| Compound | Space group | System | Functional | Remark | Result |
|---|---|---|---|---|---|
| intermetallic Ag5Pd | R32, no. 155 | - | PET-MAD-S 1.6 (machine-learned potential) | - | atomic volume 17.0 Å³/atom |
| ordered CsAuTe0.5Se2.5 | C2, no. 5 | - | r2SCAN | - | computed VBM–CBM gap 1.37 eV |
| intermetallic La2Rh3Ni | R-3m, no. 166 | - | HISS+SOC | - | atomic volume 17.8 Å³/atom |
| silver sodium bismuth bromide (AgNa2BiBr6) | R3, no. 146 | - | PBEsol+D3(BJ) | - | hole conductivity effective mass (directional harmonic mean) 0.838 m0 |
| Ba4In5GaSi2 | Imm2 | - | HSE06 | - | computed VBM–CBM gap 0.00 eV |
| Sr2FeO2Cl2 | I4/mmm | - | SevenNet-l3i5 (machine-learned potential) | - | elastic stiffness coefficient c44 18.84 GPa; VRH Poisson's ratio 0.282; longitudinal wave velocity of the polycrystalline aggregate 4.528 km/s; transverse acoustic velocity v_T in polycrystalline form 2.494 km/s; elastic Debye temperature θ_D 310.5 K |
| calcium tin lead telluride (Ca3Sn2PbTe6) | C2/m, no. 12 | - | PET-OMat-S (machine-learned potential) | - | transverse acoustic velocity v_T in polycrystalline form 1.971 km/s; elastic Debye temperature θ_D 202.8 K |
| Hf2CN4 | P-3m1, no. 164 | - | r2SCAN | without LO-TO splitting | highest-frequency Γ mode without LO–TO splitting 2113 1/cm |
| In2Sc3N5 | C2/m | - | LC-ωPBE | - | computed VBM–CBM gap 7.19 eV |
| tantalum zirconium carbide (TaZrC2) | R3m, no. 160 | - | BEEF-vdW | doubtful: it includes the strain energy of another functional's geometry | ΔE_f -0.55 eV atom⁻¹ |
| ordered SnCl1.5Br0.5 | Cmcm, no. 63 | - | rVV10 | - | hole conductivity effective mass (directional harmonic mean) 1.506 m0 |
| sodium bismuth telluride (NaBiTe2) | R-3m, no. 166 | - | rev-vdW-DF2 | - | computed VBM–CBM gap 1.03 eV |
| NiAs-type barium oxide | P6_3/mmc, no. 194 | -3% (11-20) biaxial strain, out-of-plane dimension fixed | r2SCAN | - | strain energy E_s 21.87 meV atom⁻¹; half-trace of the in-plane stress tensor (compression negative) -6.035 GPa |
| half-Heusler ErPdSb | - | - | HSE06 | - | net spin moment 1.00 μ_B/atom |
| barium indium oxide (Ba3InO) | Pm-3m, no. 221 | - | LDA | - | bulk modulus B 41 GPa |
| Rh3Al5 | P-6m2 | - | PBEsol | - | atomic volume 14.5 Å³/atom |
| InB4NAs4 | R3m, no. 160 | - | PBEsol | - | atomic volume 14.0 Å³/atom |
| Hf2Zr2CN | Cmmm, no. 65 | - | PET-OMAD-S (machine-learned potential) | - | atomic volume 15.8 Å³/atom |
| Cd2Mg2ZnSe5 | R3m | - | LDA | - | conduction-band effective mass 0.11 m0 |
| cubic MnV2O4 | - | keeping the ZnV2O4 lattice | r2SCAN | doubtful: the run may have ended in a false, metastable or unconverged electronic or spin state; without LO-TO splitting | highest-frequency Γ mode without LO–TO splitting 685 1/cm |
| RhAsSe | P2_13, no. 198 | - | r2SCAN | - | atomic volume 17.7 Å³/atom |
| gamma-CsPbI3 | Pnma | +1% biaxial strain in the (001) plane, other dimensions held | PBEsol | - | lowest q = 0 optical phonon frequency ν_opt (minus sign if imaginary) 15.86 1/cm |
| tungsten vanadium silicide (W3VSi4) | Pmmm, no. 47 | - | PET-OMat-S (machine-learned potential) | without LO-TO splitting | highest-frequency Γ mode without LO–TO splitting 400 1/cm |
| Zr3GeO8 | I-42m | -2% biaxial strain in the (110) plane | r2SCAN | - | computed VBM–CBM gap 4.40 eV |